First-principles data

Formula; Space group; Case; Functional; Remark; Result
Ca2ScPd3As4; P-4m2; -; DFT-r2SCAN; -; "lattice constant a 4.266 Å; lattice constant c 10.96 Å"
trigonal Ga₂Al₄N₃P₃; P3m1; -; DFT-HSE06; -; calculated gap between filled and empty levels 0.091 eV
Hf2NbSnS8; P2/m; sheet, 2 layers; HSE06+D3(BJ); doubtful; work function 5.6 eV
tetragonal La₂AuIn₈; P4/mmm; Gd(La) center, 1 out of 8; HISS; -; "density of states within about 0.4 eV of the Fermi level 0.335 states/eV per atom; spin polarisation near the Fermi level -0.24 %; net spin moment of the cell 7.029 μB; largest spin moment on one atom 7.208 μB"